formula, space group, method, calculated band gap [eV]
tetragonal InNbO4, #115, DFT (PBEsol), 2.00